Compound & Space group & Case & Functional & Remark & Result \\
\hline
Sr2NiWO6 & I4/m & (101) surface & r2SCAN+U & - & surface energy 1.21 J/m2 \\
BiO$_{4}$Ta & Pnna & - & DD-r2SCANH with spin-orbit coupling & - & excess of the least direct gap over the band gap by DD-r2SCANH 0.00 eV \\
Cd3ZnTe4 & P-43m & - & a search for surface states (r2SCAN+rVV10) & - & calculated reach of empty surface states into the gap 0.00 eV; calculated reach of filled surface states into the gap 0.01 eV; calculated part of the gap that surface states fill 0.01 eV \\
Tm7Ta8VC16 & P-1 & no spin & r2SCAN & - & formation energy -0.69 eV/atom \\
Ba$_{3}$Mg$_{8}$O$_{32}$P$_{8}$Sb & P-1 & - & r2SCAN0 & the magnetic order is undecided & magnetic moment 0.02 μB/atom \\
AgAlSc$_{2}$ & P4/mmm & - & r2SCAN & - & formation energy -0.37 eV/atom \\
Cd$_{8}$P$_{32}$Si$_{16}$TaZn$_{7}$ & I-4 & - & r2SCANh & - & density 3.84 g/cm³; energy above competing phases 63 meV/atom \\
ordered Hf$_{0.75}$Zr$_{0.25}$O$_{2}$ & P1 & point defect Cl$_{\mathrm{O}}$ & the study of a defect in HSE06 (with r2SCAN's lattice and size correction) & - & defect's donor level by HSE06, below the conduction-band bottom 0.63 eV; defect's acceptor level by HSE06, above the valence-band top 5.21 eV; defect's deepest level by HSE06, from the nearer band edge 0.63 eV \\
Ba17HgCr12S36 & P1 & (011) surface & r2SCAN & - & surface energy 0.68 J/m2 \\
InRh$_{2}$Y$_{2}$(201) surface & P4/mbm & - & r2SCAN & - & work function 3.56 eV \\
As$_{3}$SbSn$_{2}$Zn$_{2}$(310) surface & C2 & - & r2SCAN+rVV10 & - & surface energy 0.81 J/m2 \\
half-Heusler GeInLi(111) surface & F-43m & - & r2SCAN+rVV10 & - & surface energy 0.84 J/m2 \\
GeIn$_{2}$MgN$_{4}$(010) surface & Pc & - & r2SCAN+rVV10 & - & semilocal ionisation energy 5.37 eV; semilocal electron affinity 3.86 eV \\
Al$_{3}$Fe(221) surface & P4$_{2}$/mnm & no spin & r2SCAN+rVV10 & may be polar & surface energy 2.18 J/m2 \\
AlAuZr & P6$_{3}$mc & - & r2SCAN & - & bulk modulus 126 GPa \\
B$_{4}$TaY & Pbam & - & r2SCAN & - & mean surface energy of the equilibrium shape 2.395 J/m²; share of the equilibrium shape on its main form of face 36 %; flatness of the equilibrium shape 1.04; elongation of the equilibrium shape 1; sphericity of the equilibrium shape 0.94; formation energy of a 5 nm particle -0.482 eV per atom \\
S$_{2}$SeTa$_{2}$ & P2$_{1}$/m & - & r2SCAN & - & bulk modulus 88 GPa \\
MnFeB & Fmmm & (001) surface & r2SCAN & - & surface energy 2.79 J/m2 \\
Al$_{2}$Ca$_{4}$O$_{11}$Si$_{2}$ & C2 & point defect V$_{\mathrm{O}}^{0}$ & r2SCAN & - & change of the net moment by a vacancy 0.00 μB \\
BiGa$_{7}$Nb$_{8}$O$_{32}$ & Cm & - & DD-r2SCANH with spin-orbit coupling & - & calculated band gap 4.56 eV \\
Mn$_{2}$NaO$_{4}$ & P-1 & - & r2SCAN+U & - & volume 11.7 Å³/atom \\
BiCa$_{2}$O$_{6}$Sc & P2$_{1}$/c & - & an optimally tuned hybrid with spin-orbit coupling & - & calculated band gap 4.53 eV \\
MoMn2B4 & Immm & (112) surface & r2SCAN & - & work function 4.75 eV \\
Nb$_{3}$Se$_{2}$ & I4/mmm & - & vdW-DF-cx & - & volume 19.1 Å³/atom \\
Ag$_{2}$In$_{2}$Se$_{3}$Te & C2 & - & the study of doping limits (r2SCAN+rVV10, against HSE06's band edges) & - & n-type doping limit below the conduction-band bottom -0.04 eV; p-type doping limit above the valence-band top 0.13 eV; higher doping limit 0.13 eV \\
AgGaMgTe$_{3}$ & Cm & - & r2SCAN & - & density 5.09 g/cm³; energy above competing phases 29 meV/atom; cohesive energy 2.92 eV/atom \\
BiK$_{2}$Sn(110) surface & Pbcm & - & r2SCAN+rVV10 & - & surface energy 0.35 J/m2 \\
Ag$_{2}$GeSe$_{2}$Te$_{2}$Zn & C2 & - & r2SCAN+rVV10 & - & volume 27.1 Å³/atom \\
Pt$_{2}$Sr(111) surface & Fd-3m & - & r2SCAN & - & adsorption energy of H by r2SCAN -1.261 eV; adsorption energy of CO by r2SCAN -2.93 eV; adsorption energy of H less that of CO by r2SCAN 1.67 eV \\
B$_{12}$C$_{2}$Mg & Pm & - & r2SCAN & - & magnetic moment 0.00 μB/atom \\
MgNb$_{3}$Ru$_{4}$ & I4/mmm & - & r2SCAN & - & formation energy -0.37 eV/atom \\
In$_{4}$K & I4/mmm & - & r2SCAN+rVV10 & - & magnetic moment 0.00 μB/atom \\